crystal; space group; case; theory; remark; result
AuBaSe3; #11; -; HSE06 + spin-orbit coupling; -; "intrinsic σ/τ at 300 K 230 ×10¹⁸ per Ω m s; intrinsic σ/τ at 600 K 230 ×10¹⁸ per Ω m s; intrinsic σ/τ at 900 K 230 ×10¹⁸ per Ω m s"
NiSO4; #11; -; r2SCAN+U+rVV10; -; "Ni rms displacement from equilibrium along a, ⟨u_a²⟩^(1/2), at 298 K 0.075 angstrom; square root of the b-axis mean-square displacement of Ni at 298 K 0.080 angstrom; rms displacement of Ni along c at 298 K 0.112 angstrom; S rms displacement from equilibrium along a, ⟨u_a²⟩^(1/2), at 298 K 0.064 angstrom; square root of the b-axis mean-square displacement of S at 298 K 0.078 angstrom; rms displacement of S along c at 298 K 0.096 angstrom"
ordered NiGe0.125Si0.875; #2; -; DFT (r2SCAN); -; "vibrational Helmholtz free energy at 50 K 47 meV/atom; vibrational Helmholtz free energy at 100 K 45 meV/atom; vibrational Helmholtz free energy at 200 K 35 meV/atom; vibrational Helmholtz free energy at 298 K 15 meV/atom; vibrational Helmholtz free energy at 600 K -87 meV/atom; vibrational Helmholtz free energy at 1000 K -280 meV/atom"
PtGeSe4; #12; -; r2SCAN+rVV10 and r2SCAN; -; "wavenumber ν̃ of the most intense IR line 160 cm-1; maximum IR mode intensity 282 km/mol; total IR intensity 1042 km/mol; highest polar LO phonon frequency 257 cm-1"
VP2O7; C2/c; -; hybrid DFT (HSE06); -; "ε_inf 2.82; index of refraction 1.68; n_max − n_min 0.053; optical reflectivity at photon energies below E_g 0.064; electronic polarisability 10.9 Å³ per formula unit"
α-WNbLiO6; -; -; DFT (r2SCAN); signs depend on the cell's orientation; "piezoelectric strain constant d14 -45.6 pC/N; piezoelectric strain constant d36 -0.9 pC/N"
Sr5Ag2O8; I4/mmm; at 300 K; DFT (r2SCAN); -; "median mean free path of heat carriers 17 nm; median phonon group velocity (heat-carrying modes) 3.0 km s⁻¹; median τ_ph (heat carriers) 5.8 ps"
Au2BaGeS4; #23; -; r2SCAN and r2SCAN+rVV10; -; "largest linear electro-optic coefficient 5.68 pm/V; maximum electro-optic figure of merit n³r 81.1 pm/V; max. EO figure of merit n³r/ε_r (ε_r parallel to the field) 6.47 pm/V"